formula  space group  system  functional  result
zinc blende BP  -  -1% uniaxial strain parallel to [110]  PBEsol  energy relative to the unstrained cell 1.444 meV/atom; uniaxial stress, positive in tension -3.932 GPa
Hg₂Mg₄SeTe₅  P3m1  -0.8% uniaxial strain parallel to [112̄0]  PET-OMat-S (machine-learned potential)  energy relative to the unstrained cell 0.237 meV/atom; uniaxial stress, positive in tension -0.276 GPa
Sn₃Ge₄C  P3m1  +2% uniaxial strain parallel to [0001]  PET-OMAD-S (machine-learned potential)  energy relative to the unstrained cell 3.357 meV/atom; uniaxial stress, positive in tension 2.197 GPa
ordered Sr₀.₇₅Ca₁.₂₅As  C2  shear strain of +3.38% between the [010] and [001] directions  rev-vdW-DF2  energy relative to the unstrained cell 1.803 meV/atom; shear stress 0.672 GPa
KTlSeS  Ima2  +2.25% [010] uniaxial strain, lateral dimensions fixed  r2SCAN  energy relative to the unstrained cell 1.638 meV/atom; uniaxial stress, positive in tension 0.803 GPa
CuGeP₂  I4̄2d  +2% biaxial strain parallel to (001), zero out-of-plane strain  PET-OMat-S (machine-learned potential)  energy relative to the unstrained cell 8.097 meV/atom; mean in-plane stress, positive in tension 3.260 GPa
Be₂Hg₂STe₃  Pmm2  -2% (001) biaxial strain  r2SCAN  energy relative to the unstrained cell 4.780 meV/atom; mean in-plane stress, positive in tension -1.497 GPa
CdSnAsSb  R3m  +1.5% uniaxial strain along [0001]  PET-OMat-S (machine-learned potential)  energy relative to the unstrained cell 1.220 meV/atom; uniaxial stress, positive in tension 0.777 GPa
Ca₆ZrSe₈  Fm3̄m  -2.4% (111) biaxial strain  PBEsol  energy relative to the unstrained cell 8.385 meV/atom; mean in-plane stress, positive in tension -2.193 GPa
Cu₂GaBTe₄  I4̄  -1% uniaxial strain parallel to [100]  PBEsol  energy relative to the unstrained cell 0.452 meV/atom; uniaxial stress, positive in tension -0.602 GPa
SrBi₂O₄  C2/m  +2% uniaxial strain parallel to [001]  r2SCAN+D3(BJ)  energy relative to the unstrained cell 0.561 meV/atom; uniaxial stress, positive in tension 0.468 GPa
HfSiO₄  I4₁/amd  +2% (110) biaxial strain  PBEsol  energy relative to the unstrained cell 8.756 meV/atom; mean in-plane stress, positive in tension 6.422 GPa